Computed values

[PET-OMat-S (machine-learned potential)] Sc4S3O3 [C2, no. 5]: GH = 45.01 GPa, Young's modulus E in the Hill approximation = 115.9 GPa, VRH Poisson's ratio = 0.288, longitudinal wave velocity of the polycrystalline aggregate = 6.992 km s⁻¹, transverse acoustic velocity vT in polycrystalline form = 3.818 km s⁻¹, Debye temperature from elastic wave velocities = 489.0 K
[HISS] Ag4SrP2 [R-3m]: GH = 29.08 GPa, Young's modulus E in the Hill approximation = 76.75 GPa, C11 = 135.3 GPa, C12 = 65.43 GPa, C13 = 37.00 GPa, C33 = 103.3 GPa
[DFT (PBEsol)] Rb3VO4 (rubidium orthovanadate) [P-43m, no. 215]: GH = 7.71 GPa, Young's modulus E in the Hill approximation = 21.53 GPa, C11 = 53.37 GPa, C12 = 25.34 GPa, C44 = 5.05 GPa
[PET-MAD-S 1.6+D3(BJ) (machine-learned potential)] ZrSn3S7Se [P3m1, no. 156]: GH = 22.68 GPa, Young's modulus E in the Hill approximation = 57.01 GPa, C11 = 129.0 GPa, C12 = 39.24 GPa, C13 = 12.48 GPa, C33 = 37.63 GPa
[EAM (force field)] W3Mo5 [C2, no. 5]: GH = 135.8 GPa, Young's modulus E in the Hill approximation = 353.7 GPa, VRH Poisson's ratio = 0.303, longitudinal wave velocity of the polycrystalline aggregate = 5.954 km s⁻¹, transverse acoustic velocity vT in polycrystalline form = 3.168 km s⁻¹, Debye temperature from elastic wave velocities = 419.8 K
[PET-OMAD-S (machine-learned potential)] LuRuZn2 [I4/mmm, no. 139]: GH = 39.86 GPa, Young's modulus E in the Hill approximation = 108.7 GPa, C11 = 156.7 GPa, C12 = 131.1 GPa, C13 = 99.09 GPa, C33 = 228.6 GPa
[PET-OMAD-S (machine-learned potential)] Ta3Ti3CN2 [P3m1]: GH = 100.3 GPa, Young's modulus E in the Hill approximation = 258.8 GPa, C11 = 382.8 GPa, C12 = 108.5 GPa, C13 = 125.9 GPa, C33 = 358.8 GPa
[PET-OMat-S (machine-learned potential)] Ca2Rh [I4/mcm, no. 140]: GH = 19.29 GPa, Young's modulus E in the Hill approximation = 50.35 GPa, C11 = 73.34 GPa, C12 = 35.95 GPa, C13 = 21.65 GPa, C33 = 82.06 GPa